Computed values

When Fe₂CoZn (space group P4/mmm, #123) is calculated with PBE, the a is 3.619 Å and the c is 3.661 Å.
When a neutral Ti-on-Mn antisite in MnNiTi2O6 (space group R3) (40-atom cell) is calculated with PBE (remark: doubtful), the average outward relaxation of the first-neighbor shell around the defect is -0.116 Å and the maximum host-atom displacement is 0.163 Å.